DFT results

When TiO2 (rutile, P42/mnm) is measured, the electron affinity is 4 eV (single crystal, derived from Au barrier height, assuming effective mass 9 m0, Au Schottky barrier). Within PBE, the (110) surface plane of rutile titanium dioxide (P4_2/mnm, tetragonal) (film thickness 13.0 Å) is found to have an electron affinity of 5.26 eV.